Calculated properties

Pt5PdGe2Si (space group Amm2), (010) surface, 17.1 Å film by PET-OMAD-S (machine-learned potential) => surface formation energy 1.4 J/m^2